First-principles data

In adatom on a free-standing InSe monolayer containing a single top-layer Se vacancy, adsorbed from above, 63-atom sheet supercell / HSE06+rVV10 on r2SCAN+rVV10 geometries / E_HOMO vs. vacuum level on the side with the atom -4.78 eV / E_LUMO − E_vac (atom side) -4.11 eV